Mn3NiC (P-4m2)
functional: DFT-PBE
E_form: 0.1 eV atom⁻¹

Gd2SnS5 (#55)
functional: DFT (r2SCAN)
E_form: -1.7 eV atom⁻¹